First-principles data

crystal, case, method, remark, magnetic moment of the Co impurity [Bohr magnetons]
substitutional Co on the Al site of the Σ9(221)[1-10] symmetric tilt grain boundary in CsCl-type RuAl, 1.25 solute atoms per nm², LDA, the functionals differ on the solute's moment, 0.82
Co on Si sites of the (101) twin boundary in the C54 polymorph of TiSi2, "1.24 solute atoms per nm², with a the shortest axis and c the longest", LDA, the functionals differ on the solute's moment, 0.00